Q: What does DFT (r2SCAN) give for CaMnPdGe2 (I-4m2)?
A: The nearest-neighbour Ge–Ge distance is 2.49 angstrom, the NN Mn–Ge separation is 2.54 angstrom, the NN Pd–Ge separation is 2.54 angstrom and the NN Ca–Ge separation is 3.18 angstrom.

Q: What does r²SCAN+rVV10 give for C11H10N4O3S2 (P-1)?
A: The NN C–H separation is 1.08 angstrom, the NN C–N separation is 1.16 angstrom, the nearest-neighbour C–C distance is 1.37 angstrom, the NN O–S separation is 1.43 angstrom, the NN C–O separation is 1.49 angstrom and the NN C–S separation is 1.72 angstrom.

Task: estimate the DFT (r2SCAN) result for YAu2Ga3 (C2/m).
Answer: nearest-neighbour Ga–Ga distance 2.40 angstrom, NN Au–Ga separation 2.59 angstrom and NN Y–Ga separation 3.04 angstrom

Task: estimate the DFT (r2SCAN) result for monoclinic scandium hafnium aluminum nitride Sc4Hf2Al3N3 (C2/c, no. 15).
Answer: NN Hf–N separation 2.19 angstrom, NN Sc–N separation 2.24 angstrom and NN Hf–Al separation 2.96 angstrom